DFT results

SnGeSi3 in R-3m, #166, bismuth-for-tin substitution, 1 in 6
functional: optPBE-vdW
remark: doubtful: it includes the strain energy of another functional's geometry
energy of substitution: 1.15 eV